First-principles data

AgMg2GaTe4 [I-42m]
functional: HSE06 hybrid DFT
theoretical direct band gap: 2.13 eV
theoretical SOC-corrected band gap: 1.90 eV